ScTiCr2B6 in Amm2, no spin by DFT (r2SCAN) → shear modulus 230 GPa, Young modulus 532 GPa
AgTe in Pmmn by DFT (r2SCAN) → E$_{f}$ -0.04 eV/atom